Simulation summary

crystal, space group, case, method, remark, substitution energy [eV]
Mn2ZnGa, P4/mmm, "Al substituting for Ga, 1 in 8", PBEsol, -, -0.06
orthorhombic MnFeGa12, No. 38, "Si-for-Ga substitution (Si(Ga)) (next to 1 Fe and 10 Ga), sublattice concentration 1/24", LDA, doubtful: it includes the strain energy of another functional's geometry, 0.47
tetragonal HfNi2Si2, No. 139, "Sb-for-Hf substitution (Sb(Hf)), sublattice concentration 1/5", HSE06, -, 4.50
monoclinic Sn2S3Te, No. 6, "Bi-for-Sn substitution (Bi(Sn)) (site 2 of 4), sublattice concentration 1/8", PET-OMat-S (machine-learned potential), doubtful: it includes the strain energy of another functional's geometry, 0.69
orthorhombic La2InBi5, No. 65, "Hg-for-In substitution (Hg(In)), sublattice concentration 1/4", BEEF-vdW, doubtful: it includes the strain energy of another functional's geometry, 0.19
trigonal diplatinum silicide (Pt2Si), No. 157, "Nb-for-Pt substitution (Nb(Pt)) (4-fold site), sublattice concentration 1/18", MS-PBEl, doubtful: a reported test of magnetic order or of stability may not show what is said of it, 1.51
double perovskite strontium aluminum niobate, -, "Ni-for-Nb substitution (Ni(Nb)), sublattice concentration 1/4", TM, doubtful: it includes the strain energy of another functional's geometry, 9.17
trigonal TiTa2Mo6, No. 162, "Ag-for-Mo substitution (Ag(Mo)), sublattice concentration 1/18", r2SCAN+rVV10, -, 2.29
trigonal Sn3SeTe2, No. 164, "S-for-Se substitution (S(Se)), sublattice concentration 1/4", HSE06, doubtful: it includes the strain energy of another functional's geometry, 0.11
La2ScPd4Sb3, C222, "K substituting for La, 1 in 6", r²SCAN, -, 2.16
tetragonal RhCu8, No. 139, "Pt-for-Cu substitution (Pt(Cu)) (next to 10 Cu and 2 Rh), sublattice concentration 1/24", PBEsol, -, -0.29
L12 CoPt3, -, "Fe-for-Co substitution (Fe(Co)), sublattice concentration 1/8", PBEsol, -, -0.45
Li7TaO6, R3, "Na substituting for Li (site 2 of 3), 1 in 14", HSE06, -, 1.48
K2NaFeO3, Cmme, "As substituting for O (next to 1 Fe), 1 in 12", r²SCAN, -, 4.31
trigonal MgCdZn2Te4, No. 156, "Bi-for-Te substitution (Bi(Te)) (next to 4 Zn), sublattice concentration 1/16", WC, doubtful: it includes the strain energy of another functional's geometry, 1.87
D022 VPt3, -, "Cd-for-vanadium substitution (Cd(V)), sublattice concentration 1/8", PBEsol, -, 1.24